DFT results

BN [F-43m], O on N's site next to a vacancy of B, charge 0, spin 1, about C3v symmetry, nucleus: B with 4 N at 1.56 Å, 2.89 Å from the atom with the most spin, mean of 3 alike
functional: r²SCAN on HSE06 geometries
nuclear quadrupole coupling constant of ¹¹B: -0.04 MHz
net spin within the atom's Voronoi cell: -0.002 electrons

4H-SiC [P63mc], B on C's site next to Ge on Si's site, 4H polytype, charge +1, spin 1, on the hexagonal site of Si and the quasi-cubic site of C, about C1 symmetry, nucleus: B with 3 Si at 1.93 to 2.00 Å and 1 Ge at 2.04 Å, part of the defect and with the most spin
functional: HSE06 hybrid DFT
remark: the ground state is unsure
nuclear quadrupole coupling constant of ¹¹B: -2.04 MHz
electric field gradient asymmetry parameter: 0.36
net spin within the atom's Voronoi cell: 0.556 electrons
atomic s spin population ρ_s (PAW sphere): 0.017 electrons
N_p↑ − N_p↓ in the atom's PAW sphere: 0.323 electrons